Calculated properties

Task: estimate the rVV10 result for CNH$_{6}$F [R3m] (+1% biaxial strain in the (0001) plane) (remark: without LO-TO splitting).
Answer: ω$_{max}$(Γ) 3049 cm⁻¹

Task: estimate the PBEsol result for HgZnSeS [Cc] (+2.4% uniaxial strain along [010]) (remark: without LO-TO splitting).
Answer: ω$_{max}$(Γ) 303 cm⁻¹

Task: estimate the PBEsol result for La$_{2}$GaGe [Fm$\bar{3}$m] (remark: without LO-TO splitting).
Answer: ω$_{max}$(Γ) 141 cm⁻¹

Q: What does PET-OMat-S (machine-learned potential) give for Si$_{13}$C [I$\bar{4}$m2] (remark: without LO-TO splitting)?
A: The ω$_{max}$(Γ) is 569 cm⁻¹.